NiCo2FeB4 (Pm) by PBE -> lattice constant a 3.933 Å, lattice constant b 3.035 Å, lattice constant c 5.249 Å, density 7.307 g/cm³, mean distance to the nearest neighbour 1.958 Å, β of the conventional cell 90.83 °